Computed values

Formula, System, Method, Remark, Result
a-InGaZnO4 obtained at a quenching rate of 3 K ps⁻¹, "O atom (bonded to 1 In, 1 Ga and 2 Zn; 2.82 Å from the defect) at an O vacancy (charge 0; the missing O was bonded to 2 Ga and 1 Zn; nearest metals Ga at 1.4 Å, Zn at 1.4 Å, Ga at 2.1 Å, Zn at 3.5 Å and Zn at 3.6 Å)", DFT (r2SCAN), "such values missed their lab check; a learned potential made the glass; the sign means little, as η is near 1", ¹⁷O quadrupolar coupling constant C_Q 1.82 MHz; quadrupolar asymmetry parameter ηQ 0.92
amorphous In-Ga-Zn oxide (In:Ga:Zn = 2:1:1), "O atom (bonded to 1 In, 1 Ga and 1 Zn; to 2 In, 1 Ga and 1 Zn without the defect; 3.12 Å from the defect) at interstitial H (charge -1; as a hydroxyl; nearest metals Ga at 2.4 Å, Ga at 2.7 Å, In at 2.7 Å, Ga at 2.8 Å and Ga at 3.1 Å)", HSE06 on r2SCAN geometries, "such values missed their lab check; a learned potential made the glass; the structure isn't a minimum in HSE06; it may ionize in a larger cell; metals trap two of the electrons, and in HSE06 such forms are almost never as stable as charge +1; the sign means little, as η is near 1", ¹⁷O quadrupolar coupling constant C_Q 4.20 MHz
amorphous indium gallium zinc oxide with an atomic ratio of In:Ga:Zn = 1:3:6, "O atom (bonded to 1 Ga and 3 Zn; 3.30 Å from the defect) at interstitial H (charge +1; as a hydroxyl; nearest metals Zn at 2.4 Å, Ga at 2.5 Å, Zn at 2.6 Å, Zn at 2.8 Å and Zn at 2.9 Å)", LAK on r2SCAN geometries, such values missed their lab check; a learned potential made the glass, ¹⁷O quadrupolar coupling constant C_Q 2.43 MHz
amorphous In-Ga-Zn oxide (In:Ga:Zn = 1:2:1), "O atom (bonded to 2 Ga and 1 Zn; 3.28 Å from the defect) at interstitial H (charge +1; as a hydroxyl; nearest metals Ga at 2.5 Å, Ga at 2.5 Å, In at 2.6 Å, Ga at 2.9 Å and Ga at 3.3 Å)", LAK on r2SCAN geometries, such values missed their lab check; a learned potential made the glass, ¹⁷O quadrupolar coupling constant C_Q 4.33 MHz
amorphous In-Zn-O with In:Zn = 1:3, "O atom (bonded to 3 In; to 4 In without the defect; 2.76 Å from the defect) at an O vacancy holding two H (charge +2; as one H on metal and a hydroxyl; the missing O was bonded to 2 In and 2 Zn; nearest metals Zn at 1.8 Å, Zn at 2.3 Å, In at 2.5 Å, In at 2.6 Å and Zn at 2.8 Å)", LAK on r2SCAN geometries, such values missed their lab check; a learned potential made the glass, ¹⁷O quadrupolar coupling constant C_Q 3.86 MHz
amorphous In-Ga-Zn oxide (In:Ga:Zn = 2:2:1), "O atom (bonded to 2 Ga and 1 Zn at 1.83 to 1.94 Å), defect-free, quenched sample 2", r2SCAN with semicore states, such values missed their lab check; a learned potential made the glass, ¹⁷O quadrupolar coupling constant C_Q 5.07 MHz
Ga2O3 in the amorphous state, "O atom (bonded to 3 Ga; 2.70 Å from the defect) at interstitial H (charge -1; as a hydroxyl; nearest metals Ga at 2.4 Å, Ga at 2.7 Å, Ga at 3.6 Å, Ga at 3.7 Å and Ga at 3.7 Å)", HSE06 on r2SCAN geometries, "such values missed their lab check; a learned potential made the glass; metals trap two of the electrons, and in HSE06 such forms are almost never as stable as charge +1", ¹⁷O quadrupolar coupling constant C_Q 3.58 MHz
amorphous Ga-Zn-O with Ga:Zn = 5:1, "O atom (bonded to 3 Ga at 1.85 to 1.91 Å), defect-free, quenched sample 2", LAK on r2SCAN geometries, such values missed their lab check; a learned potential made the glass, ¹⁷O quadrupolar coupling constant C_Q 5.56 MHz
amorphous In-Zn-O with In:Zn = 5:1, "O atom (bonded to 4 In; 2.39 Å from the defect) at an O vacancy holding one H (charge +1; as H on metal; the missing O was bonded to 4 In; nearest metals In at 2.2 Å, In at 2.3 Å, In at 2.5 Å, In at 2.7 Å and Zn at 2.9 Å)", HSE06 on r2SCAN geometries, such values missed their lab check; a learned potential made the glass, ¹⁷O quadrupolar coupling constant C_Q 2.52 MHz
amorphous indium gallium zinc oxide with an atomic ratio of In:Ga:Zn = 4:2:3, "O atom (bonded to 2 In and 1 Ga; 3.14 Å from the defect) at an O vacancy (charge 0; the missing O was bonded to 3 In and 1 Zn; nearest metals In at 1.7 Å, In at 2.1 Å, Zn at 2.4 Å, In at 2.7 Å and Zn at 3.1 Å)", LAK on r2SCAN geometries, such values missed their lab check; a learned potential made the glass; it may ionize in a larger cell, ¹⁷O quadrupolar coupling constant C_Q 3.87 MHz
In2O3 in the amorphous state, "O atom (bonded to 4 In at 2.07 to 2.36 Å), defect-free, quenched sample 2", LAK on r2SCAN geometries, such values missed their lab check; a learned potential made the glass, ¹⁷O quadrupolar coupling constant C_Q 2.66 MHz